compound  space group  case  functional  remark  result
tetradymite-type Bi2Te2Se  R-3m, no. 166  Mn replacing Bi  r2SCAN+rVV10 with HSE06 band edges  -  E(+/0) - E_VBM 0.05 eV; E_CBM - E(+/0) 0.66 eV; E(0/−) - E_VBM 0.11 eV; E_CBM - E(0/−) 0.59 eV
triclinic C18H12Dy2O14  P-1, no. 2  (110) surface plane, top layer H (out of HO), then O (out of HO), half a layer of H, H (out of HO), O (out of HO) and 2 C, from the bulk band edges  HSE  4f levels left out  CBM depth below vacuum 3.4 eV